an O vacancy filled by one H in amorphous In-Ga-Zn oxide, In:Ga:Zn atomic ratio 5:1:3 (defect charge -1, H bridging Zn and In at 1.62 and 2.09 Å respectively, H to nearest O 2.58 Å) was studied in r2SCAN (remark: a learned potential made the glass; this method's wavenumbers just missed their lab check), where its highest harmonic wavenumber of H equals 1579 cm⁻¹ and its q_Bader(H) equals -0.49 e.

Within r2SCAN, an O vacancy with one H inside, in amorphous GaZnO (cation ratio Ga:Zn = 1:1) (defect charge -1, H bridging Ga and Zn at 1.65 and 1.73 Å respectively, H to nearest O 2.62 Å) (remark: a learned potential made the glass; this method's wavenumbers just missed their lab check) is found to have a highest harmonic wavenumber of H of 1780 cm⁻¹ and a q_Bader(H) of -0.48 e.

an O vacancy with one H inside, in amorphous InZnO (cation ratio In:Zn = 1:3) (Zn–H–Zn bridge in charge state -1, bonds of 1.70 and 1.89 Å, min. H···O separation 2.78 Å) was studied in r2SCAN (remark: a learned potential made the glass; this method's wavenumbers just missed their lab check), where its highest harmonic wavenumber of H equals 1301 cm⁻¹ and its q_Bader(H) equals -0.48 e.

Within r2SCAN, an O vacancy holding one H in amorphous Ga-Zn oxide (Ga:Zn = 2:1) (charge -1, with H bonded to Ga at 1.57 Å, and 2.38 Å from the nearest O) (remark: a learned potential made the glass; this method's wavenumbers just missed their lab check) is found to have a highest harmonic wavenumber of H of 1875 cm⁻¹ and a q_Bader(H) of -0.45 e.

an O vacancy holding one H in amorphous In-Ga-Sn oxide (In:Ga:Sn = 4:1:1) (charge +1, with H bonded to In at 2.01 Å, In at 2.15 Å, and 2.81 Å from the nearest O) was studied in r2SCAN (remark: a learned potential made the glass; this method's wavenumbers just missed their lab check), where its highest harmonic wavenumber of H equals 1046 cm⁻¹ and its q_Bader(H) equals -0.51 e.

Within r2SCAN, H_O in low-density a-InGaZnO4 (4.75 g/cm³) (defect charge +1, H bridging Ga and Zn at 1.63 and 1.94 Å respectively, H to nearest O 2.74 Å) (remark: a learned potential made the glass; this method's wavenumbers just missed their lab check) is found to have a highest harmonic wavenumber of H of 1599 cm⁻¹ and a q_Bader(H) of -0.43 e.

Within r2SCAN, H interstitial in amorphous In-Ga-Zn-O (In:Ga:Zn = 1:1:2) (charge state -1, H–In bonds 1.82 and 1.87 Å, H–Zn bond 2.20 Å, shortest H–O distance 2.36 Å) (remark: a learned potential made the glass; this method's wavenumbers just missed their lab check) is found to have a highest harmonic wavenumber of H of 1789 cm⁻¹ and a q_Bader(H) of -0.45 e.

Within r2SCAN, a-Ga-Zn-O (Ga:Zn = 1:5) containing an H_i defect (H sitting 1.57 Å from the Zn it is bonded to, first O neighbour of H at 2.84 Å, defect in the -1 charge state) (remark: a learned potential made the glass; this method's wavenumbers just missed their lab check) is found to have a highest harmonic wavenumber of H of 1721 cm⁻¹ and a q_Bader(H) of -0.39 e.

a-In-Ga-O (In:Ga = 1:1) containing an H_i defect (defect charge -1, H bridging Ga and In at 1.65 and 2.30 Å respectively, H to nearest O 2.25 Å) was studied in r2SCAN (remark: a learned potential made the glass; this method's wavenumbers just missed their lab check), where its highest harmonic wavenumber of H equals 1672 cm⁻¹ and its q_Bader(H) equals -0.50 e.

an O vacancy holding one H in amorphous In-Ga-Zn oxide (In:Ga:Zn = 1:2:1) (charge +1, with H bonded to Ga at 1.55 Å, and 2.73 Å from the nearest O) was studied in r2SCAN (remark: a learned potential made the glass; this method's wavenumbers just missed their lab check), where its highest harmonic wavenumber of H equals 1965 cm⁻¹ and its q_Bader(H) equals -0.39 e.

Within r2SCAN, a-In-Ga-O (In:Ga = 3:1) containing an H_i defect (H sitting 1.60 Å from the Ga it is bonded to, first O neighbour of H at 2.34 Å, defect in the -1 charge state) (remark: a learned potential made the glass; this method's wavenumbers just missed their lab check) is found to have a highest harmonic wavenumber of H of 1779 cm⁻¹ and a q_Bader(H) of -0.44 e.

Within r2SCAN, an O vacancy filled by one H in amorphous In-Ga-Zn oxide, In:Ga:Zn atomic ratio 1:3:6 (Zn–H–Zn bridge in charge state -1, bonds of 1.69 and 1.79 Å, min. H···O separation 2.52 Å) (remark: a learned potential made the glass; this method's wavenumbers just missed their lab check) is found to have a highest harmonic wavenumber of H of 1319 cm⁻¹ and a q_Bader(H) of -0.43 e.